Formula, Symmetry, Theory, Density of states within about 0.4 eV of the Fermi level [states/eV per atom]
BaPtZn, P6_3/mmc, OFR2, 0.433